First-principles data

r²SCAN+rVV10 predicts that the etch step *WCl3 + *Cl → WCl4(g) (the W is an adatom, and takes Cl from the terrace) on W(110) bearing 5.3 terrace Cl per nm² (1.13 nm² surface cell) has a W-Cl distance at the transition state (a bond that the reaction forms) of 2.73 Å, a W-Cl distance at the transition state (a bond that the reaction breaks, shorter of two) of 2.69 Å, a W-Cl distance at the transition state (a bond that the reaction breaks, longer of two) of 3.30 Å and a lower bound on the transition state's imaginary frequency of 86 cm-1.